## NiAg7 (space group I4/mmm)
DFT-PBEsol results
remark: without LO-TO splitting
highest optical phonon frequency at Γ: 194 cm^-1

## As2Se3, 2D sheet, +2.4% in-plane biaxial strain
MACE-MPA-0 (machine-learned potential) results
remark: without LO-TO splitting
highest optical phonon frequency at Γ: 255 cm^-1

## Cu7Ag (space group Fm-3m)
PET-OMAD-S (machine-learned potential) results
remark: without LO-TO splitting
highest optical phonon frequency at Γ: 270 cm^-1

## Re2Ag (space group Fmmm)
DFT-PBEsol results
remark: without LO-TO splitting
highest optical phonon frequency at Γ: 209 cm^-1

## Y4PbPTe2 (space group Imma)
PET-OMAD-S (machine-learned potential) results
remark: without LO-TO splitting
highest optical phonon frequency at Γ: 202 cm^-1

## Ti6ZnGa (space group Pm-3)
SOGGA results
remark: without LO-TO splitting
highest optical phonon frequency at Γ: 339 cm^-1

## Au8Zn2Al (space group C2/m)
DFT (r2SCAN) results
remark: without LO-TO splitting
highest optical phonon frequency at Γ: 273 cm^-1

## Be2Cd3SSe4 (space group I-4m2)
PET-MAD-S 1.6 (machine-learned potential) results
remark: without LO-TO splitting
highest optical phonon frequency at Γ: 515 cm^-1